Calculated properties

## reaction in which gaseous YCl₃ and Al(N(CH₃)₂)3 swap ligands to produce gaseous Y(N(CH₃)₂)Cl₂ and Al(N(CH₃)₂)2Cl
ωB97M-V//ωB97X-D3(BJ) results
remark: not checked against measurements
reaction enthalpy at 298 K: 26.9 kJ/mol
Gibbs energy of reaction at 100 °C and 1 bar: 17.8 kJ/mol
Gibbs energy of reaction at 200 °C and 1 bar: 15.6 kJ/mol
Gibbs energy of reaction at 300 °C and 1 bar: 13.4 kJ/mol
Gibbs energy of reaction at 400 °C and 1 bar: 11.3 kJ/mol